Rh(EtCp)(chd) adsorbed on Rh(111), chd: 1,3-cyclohexadiene; r2SCAN+rVV10//rev-vdW-DF2 (remark: the same calculation in rev-vdW-DF2 missed its lab check on binding energies; the slab's lower magnetic state isn't used); harmonic-oscillator adsorption free energy at 10 Pa, 200 °C -0.59 eV; harmonic-oscillator adsorption free energy at 10 Pa, 300 °C -0.31 eV; harmonic-oscillator adsorption free energy at 10 Pa, 400 °C -0.04 eV
adsorbate-free W(110), N atom (in C5H15N2Si; bonded to 2 C and Si) of reacted SiMe2(NMe2)2 (split into C5H15N2Si (on W) and CH3 (on W)), coverage 0.88 per nm²; PBEsol ΔSCF on r2SCAN+rVV10 geometries (remark: not checked against measurements; other products may be lower); binding-energy shift ΔEB of the N 1s level from that of N bound to 2 C and Si in gaseous (CH3)2Si[N(CH3)2]2 after addition of the adsorbate-free surface's work function φ -0.47 eV
one Si atom replacing C in the vicinity of the SiO2/4H-SiC(11-20) interface, 3.7 Å into the 4H-SiC from interface 2, at a site bonded to 4 Si; r2SCAN (remark: one site in one model; includes a wider rearrangement of the stack; not converged with the cell's size; its depth differs with its charge; the same calculation in HSE06 missed its lab check); thermodynamic transition level ε(+4/+3) relative to the 4H-SiC valence band maximum 0.45 eV; thermodynamic transition level ε(+3/+2) relative to the 4H-SiC valence band maximum 0.61 eV; thermodynamic transition level ε(+2/0) relative to the 4H-SiC valence band maximum 1.17 eV
breaking of the Al-O bond in a cluster model of Al2O3, Al(OH)2(H2O)-OAl(OH)2(H2O), on reaction with HCl in the aqueous phase, 3 further explicit waters, etchant at 1 mol/L, its parts already together, a path on which the metal first binds the new group; ωB97M-V/C-PCM//B3LYP-D4 (remark: this method missed its lab check; the metal has fewer neighbors than in many solids, so may react far more easily than its film; the metal may hold too few waters; ωB97M-V's barriers on metals are below measured ones; forms with a further bridge, which can be much lower, were left out); Gibbs free energy barrier at 25 °C (largest rise from the reactants or any preceding minimum) 60.2 kJ/mol; log10 of the Eyring rate constant per bond (s⁻¹) at 25 °C and 1 M preassociated etchant 2.2
MoSi2 [I4/mmm], randomly placed interstitial H atoms, 5.8 per 100 lattice sites; r2SCAN on PBEsol geometries; electronic density of states at the Fermi energy, N(EF) 0.19 states/(eV atom)
α-cristobalite SiO2(101) with 4.9 Si-H per nm², etch step (*O)3SiH + HF(g) + HF(g) → (*O)2SiHF + *OH + HF(g) (HF breaking the Si-O back bond, with a second HF as the proton's relay), 1.63 nm² cell; HSE06-D3(BJ)//r2SCAN+rVV10 with a CCSD(T) cluster correction (remark: not checked against measurements; a better way to the gas may need less); desorption energy of the gas-phase product 0.31 eV
two H trapped at one O vacancy in amorphous In–Ga–O with an In:Ga cation ratio of 1:1, mean over sites, Fermi level at the conduction band minimum, against ½O2 and ½H2; HISS (remark: a learned potential made the glass; not checked against measurements); E_form, charge state +2 4.03 eV; E_form, charge state 0 4.23 eV
gas-phase reaction MoCl5 + NH3 → MoCl4(NH2) + HCl; PBE0-D3(BJ); imaginary frequency of the transition state (absolute value) 423 cm^-1; breaking N-H bond length in the transition state 1.492 Å; breaking Mo-Cl bond length in the transition state 3.058 Å; forming Cl-H bond length in the transition state 1.406 Å; forming Mo-N bond length in the transition state 2.002 Å
a free-standing (110) film of 6 cation layers cut from tetragonal (P42/nmc) HfO2, indexed on a 3.6 × 3.6 × 5.2 Å cell, bare, held to its symmetry; one-shot HSE06 on r2SCAN+rVV10 orbitals and geometries (remark: not checked against measurements; keeps its phase only while its symmetry is held; the k-mesh can miss a band edge); ionization energy averaged over both surfaces 8.28 eV; mean of the top- and bottom-surface EAs 3.10 eV; calculated VBM–CBM gap (counting any surface states) 5.18 eV
dissociation of gaseous ScCl3(PH3) into ScCl3 and PH3; ωB97M-V//ωB97X-D3(BJ) (remark: not checked against measurements); bond dissociation energy at 0 K 0.87 eV
gaseous Pt(MeCp), name: (methylcyclopentadienyl)platinum; r2SCAN-D4//ωB97X-D3(BJ) (remark: not checked against measurements; includes a large, rough spin-orbit shift); vertical detachment energy (VDE) of the structurally rearranged anion 1.69 eV
Ruddlesden-Popper Sr2TiO4 with 2 La for Sr and 2 Al for Ti in 4 formula units, lowest arrangement found, stress-free, space group Pmma, the ideal Ruddlesden-Popper cell's axes a ≤ b, single domain at 0 K and fixed strain; PBEsol (remark: the same calculation in r2SCAN+rVV10 missed its lab check); mean static dielectric constant ε0 29.5; static dielectric constant along a 34.1; total (electronic + ionic) dielectric constant along b 34.1; static dielectric tensor component εcc 20.4